First-principles data

| compound | space group | method | result |
|---|---|---|---|
| Mn3C2 | R-3c | DFT-r2SCAN | largest atomic magnetic moment 2.22 μB; μ_0M 1.65 T; absolute DOS spin polarization at E_F 28 %; energy advantage of parallel spin alignment over the best alternative arrangement 78 meV per magnetic atom |
| NbZn2 Laves phase | - | DFT-r2SCAN | formation enthalpy -0.23 eV/atom |
| Pd3Pb2P | Cmc2_1 | DFT-r2SCAN | bulk elastic modulus 100 GPa |
| Ca3Zn2Ga3 | Cmcm | DFT-r2SCAN | computed bandgap energy 0.00 eV |
| Ti2CSb | P6_3/mmc | DFT-PBEsol | bulk elastic modulus 150 GPa |
| CaGa2I6 | R3 | r2SCAN+rVV10 | total magnetic moment per atom 0.00 μB per atom |
| FeNi12Ge3 | Im-3m | DFT-r2SCAN | bulk elastic modulus 213 GPa |
| BiScTe3 | R3m | DFT-HSE06 | computed minimum direct band gap 1.44 eV; computed band gap with SOC 0.00 eV |